BeAgKCl<sub>4</sub> (P2<sub>1</sub>/m, monoclinic) was studied in r²SCAN+rVV10, where its hole mass (along b) equals 9.0 m_e, its hole mass (along [101]) equals 16 m_e and its hole mass (at 17° from [10−1]) equals 42 m_e.
Within r²SCAN+rVV10, C<sub>26</sub>H<sub>24</sub>N<sub>6</sub>O<sub>4</sub> (P-1, triclinic) is found to have a hole mass (at 9° from the normal to the bc plane) of 9.6 m_e and a hole mass (at 3° from b) of 24 m_e.
Within r²SCAN+rVV10, C<sub>2</sub>H<sub>3</sub>KN<sub>4</sub>O<sub>4</sub> (P2<sub>1</sub>/c, monoclinic) is found to have a hole mass (along b) of 3.5 m_e, a hole mass (at 2° from c) of 7.4 m_e and a hole mass (at 2° from the normal to the bc plane) of 29 m_e.
Within r²SCAN+rVV10, HoTl<sub>3</sub>Sb<sub>2</sub>Se<sub>6</sub> (C2/m, monoclinic) is found to have a hole mass (at 9° from [10−1]) of 0.81 m_e, a hole mass (along b) of 1.1 m_e and a hole mass (at 15° from [101]) of 1.2 m_e.
Within r2SCAN, Sm<sub>2</sub>NdK<sub>3</sub>O<sub>6</sub> (C2/m, monoclinic) is found to have a hole mass (along a) of 2.1 m_e, a hole mass (along b) of 2.2 m_e and a hole mass (normal to the ab plane) of 7.8 m_e.
Cs<sub>3</sub>SrCu<sub>2</sub>S<sub>7</sub>C<sub>7</sub>N<sub>7</sub> (I-42m, tetragonal) was studied in r2SCAN, where its hole mass (in the ab plane) equals 8.4 m_e.
CoSb<sub>2</sub>O<sub>4</sub> (P4<sub>2</sub>/m, tetragonal) was studied in r²SCAN+U, where its hole mass (in the ab plane) equals 12 m_e and its hole mass (along c) equals 4.2 m_e.
Within r²SCAN+rVV10, C<sub>8</sub>H<sub>6</sub>O<sub>5</sub>Zn (Pca2<sub>1</sub>, orthorhombic) is found to have a hole mass (along a) of 2.5 m_e and a hole mass (along b) of 21 m_e.
Within r2SCAN, Rb3PO3S (R3c) is found to have a hole mass (in the ab plane) of 15 m_e and a hole mass (along c) of 40 m_e.
Zn<sub>2</sub>La<sub>2</sub>SbAsO<sub>2</sub> (P4mm, tetragonal) was studied in r2SCAN, where its hole mass (in the ab plane) equals 0.26 m_e and its hole mass (along c) equals 2.1 m_e.
Within r2SCAN, Ca<sub>4</sub>YbO<sub>10</sub>B<sub>3</sub> (Cm, monoclinic) is found to have a hole mass (along c) of 2.0 m_e.
Within r2SCAN, Cs<sub>2</sub>PtC<sub>2</sub>O<sub>6</sub> (C2/m, monoclinic) is found to have a hole mass (along b) of 1.1 m_e.
Within r²SCAN+rVV10, BaGa2SnSe6 (C2/c) is found to have a hole mass (at 10° from the normal to the bc plane) of 0.65 m_e, a hole mass (at 10° from c) of 1.6 m_e and a hole mass (along b) of 1.6 m_e.
borcarite Ca<sub>4</sub>Mg[B<sub>4</sub>O<sub>6</sub>(OH)<sub>6</sub>](CO<sub>3</sub>)<sub>2</sub> was studied in r²SCAN+rVV10, where its hole mass (along b) equals 4.3 m_e and its hole mass (at 2° from c) equals 4.8 m_e.
elemental phosphorus (Pm, monoclinic) was studied in r²SCAN+rVV10, where its hole mass (normal to the ab plane) equals 0.28 m_e, its hole mass (along b) equals 2.1 m_e and its hole mass (along a) equals 3.8 m_e. Experimentally, P (black, Cmce) has a hole mass of 0.26 m_e.
SmYO2(O2) (Cm) was studied in r2SCAN, where its hole mass (along b) equals 0.99 m_e, its hole mass (at 11° from the normal to the bc plane) equals 1.4 m_e and its hole mass (at 11° from c) equals 3.2 m_e.
Within r²SCAN+rVV10, C<sub>23</sub>H<sub>32</sub>O<sub>6</sub> (P1, triclinic) is found to have a hole mass (at 8° from [110]) of 8.2 m_e and a hole mass (at 10° from [1−10]) of 24 m_e.
PuBr3-type neodymium tribromide was studied in r²SCAN+rVV10, where its hole mass (along c) equals 0.43 m_e, its hole mass (along b) equals 2.8 m_e and its hole mass (along a) equals 3.2 m_e.
C<sub>5</sub>H<sub>4</sub>MgN<sub>2</sub>O<sub>5</sub> (P2<sub>1</sub>, monoclinic) was studied in r²SCAN+rVV10, where its hole mass (along b) equals 4.4 m_e, its hole mass (at 5° from a) equals 14 m_e and its hole mass (at 5° from the normal to the ab plane) equals 19 m_e.
Within r²SCAN+rVV10, HfIn<sub>2</sub>F<sub>6</sub> (P-3m1, trigonal) is found to have a hole mass (in the ab plane) of 3.6 m_e and a hole mass (along c) of 11 m_e.
SrPdPtO6 (P312) was studied in r2SCAN, where its hole mass (in the ab plane) equals 5.3 m_e and its hole mass (along c) equals 37 m_e.
Within r2SCAN, indium metaphosphate (Cc, monoclinic) is found to have a hole mass (at 2° from a) of 4.9 m_e, a hole mass (at 2° from the normal to the ab plane) of 17 m_e and a hole mass (along b) of 18 m_e.
Sr2ZnBiAs (Cmc21) was studied in r²SCAN+rVV10, where its hole mass (along a) equals 0.076 m_e, its hole mass (along b) equals 0.55 m_e and its hole mass (along c) equals 0.60 m_e.
calcium titanium trioxide (R-3c, rhombohedral) was studied in r2SCAN, where its hole mass (in the ab plane) equals 2.3 m_e and its hole mass (along c) equals 2.8 m_e.
C<sub>9</sub>H<sub>10</sub>AgNO<sub>2</sub> (P2<sub>1</sub>, monoclinic) was studied in r²SCAN+rVV10, where its hole mass (along a) equals 1.5 m_e and its hole mass (along b) equals 5.2 m_e.
Within r²SCAN+rVV10, yttrium borohydride monoammoniate (Cmc2<sub>1</sub>, orthorhombic) is found to have a hole mass (along b) of 1.3 m_e, a hole mass (along a) of 2.4 m_e and a hole mass (along c) of 6.5 m_e.
Mn2FeNbO6 (R3) was studied in r²SCAN+U, where its hole mass (in the ab plane) equals 7.7 m_e and its hole mass (along c) equals 43 m_e.
Mg<sub>2</sub>K<sub>2</sub>Ge<sub>2</sub>O<sub>7</sub> (P-31m, trigonal) was studied in r2SCAN, where its hole mass (in the ab plane) equals 3.0 m_e and its hole mass (along c) equals 4.9 m_e.
MnBa<sub>2</sub>Br<sub>6</sub> (P2<sub>1</sub>/c, monoclinic) was studied in r²SCAN+U+rVV10, where its hole mass (at 9° from the normal to the ab plane) equals 20 m_e.
C<sub>7</sub>H<sub>5</sub>ClN<sub>2</sub>O<sub>2</sub> (P-1, triclinic) was studied in r²SCAN+rVV10, where its hole mass (at 23° from a) equals 1.3 m_e and its hole mass (at 19° from b) equals 2.1 m_e.
argentic fluoride (I4/mcm, tetragonal) was studied in r2SCAN, where its hole mass (in the ab plane) equals 3.2 m_e and its hole mass (along c) equals 7.6 m_e.
gallium monosulfide (R3m, rhombohedral) was studied in r²SCAN+rVV10, where its hole mass (in the ab plane) equals 2.5 m_e and its hole mass (along c) equals 0.21 m_e.